Simulation summary

When the reaction Ru(EtCp)2 → C14H17Ru* + H* (by C-H scission, on the surface's metal atoms; Ru(EtCp)2 = bis(ethylcyclopentadienyl)ruthenium) at a full inhibitor layer of (dimethylamino)trimethylsilane (bound by SiMe3(NMe2) → SiC3H9* + C2H6N*; 1.1 per nm²), less one molecule per cell, on ruthenium (0001) surface with an ordered (2×2) oxygen adlayer in hcp hollows at 1/4 monolayer coverage (1.76 nm² cell) is calculated with r²SCAN+rVV10, the net Bader charge of the reacting Ru atom at the TS is 0.14 e, the net Bader charge of the reacting C atom at the TS is -0.28 e and the net Bader charge of the reacting H atom at the TS is -0.04 e.

When the reaction O-H* + Hf(MeCp)2Me2 → O-Hf(MeCp)2Me* + CH4 (Hf(MeCp)2Me2 = dimethylbis(methylcyclopentadienyl)hafnium) on TiN(111) ending in a complete oxygen layer at the would-be nitrogen sites, with every third O atom bonded to H (1.62 nm² cell, gas at 10 Pa) is calculated with transition-state theory on r²SCAN+rVV10 (remark: this method missed its lab check on sticking probabilities; a higher saddle may lie on the way), the Arrhenius activation energy of the surface reaction starting from the adsorbed state at 250 °C is 0.62 eV, the log10 of the pre-exponential factor for the reaction from the adsorbed state in s⁻¹ at 250 °C is 12.1, the log10 of the first-order rate constant for reaction of the adsorbed species, in s⁻¹, at 250 °C is 6.2 and the log10 of the reaction probability at 250 °C is -2.0.

When the reaction [C5HF6O2]* + HfCl4 → Cl* + [C5HF6O2]HfCl3* at a full inhibitor layer of hexafluoroacetylacetone (enol) (bound by Hhfac + OH* → C5HO2F6* + H2O; 2.5 per nm²), less one molecule per cell, on amorphous HfO$_{2}$ with 6.7 OH per 100 Å² of surface (1.19 nm² cell, gas at 10 Pa) is calculated with transition-state theory on HSE06-D3(BJ)//r²SCAN+rVV10 (remark: not checked against measurements; a lower path may exist; from a constrained structure, not a true saddle; one patch of a glass that a learned potential made; the reference layer relaxed to a lower form; the top may be a constrained point on the way into the layer; the top of the way in, as none of the reaction's own was located; with estimated vibrations), the log10 of the first-order rate constant for reaction of the adsorbed species, in s⁻¹, at 250 °C is 3.3.

When the reaction [C8H18O3P]* + Ru(tmm)(CO)3 → [C8H18O3P]Ru(tmm)(CO)2* + CO (Ru(tmm)(CO)3 = tricarbonyl(trimethylenemethane)ruthenium) at a full inhibitor layer of octylphosphonic acid (bound by OctPO3H2 + OH* → PC8H18O3* + H2O; 4.1 per nm²), less one molecule per cell, on amorphous SiO$_{2}$ with 4.1 OH per 100 Å² of surface (1.45 nm² cell) is calculated with HSE06-D3(BJ)//r²SCAN+rVV10 (remark: not checked against measurements; an unconfirmed saddle; one patch of a glass that a learned potential made; the reference layer relaxed to a lower form; the slab has a lower form), the transition-state energy relative to the separated reactants is 1.74 eV and the activation energy from the adsorbed state is 2.28 eV.